Q: What does SevenNet-l3i5 (machine-learned potential) give for TiRu3Al5 [Imm2]?
A: The E<sub>form</sub> is -0.46 eV/atom.

Task: estimate the HSE06 result for Li6AsP [P-6m2].
Answer: calculated direct gap E<sub>g</sub>,dir 2.819 eV

Task: estimate the MACE-MPA-0 (machine-learned potential) result for SrLiAs [P63/mmc].
Answer: bulk modulus K 41 GPa

Q: What does HSE06 give for the strontium ruthenium iron oxide SrRuFeO<sub>6</sub> [P-31c] (-1.5% equibiaxial strain in (0001)) (remark: doubtful: two programs disagree under PBEsol)?
A: The elastic strain energy is 4.993 meV per atom.